First-principles data

Task: estimate the r2SCAN result for Ta3Ir4Pd [P4/mmm].
Answer: cell volume per atom 15 Å³/atom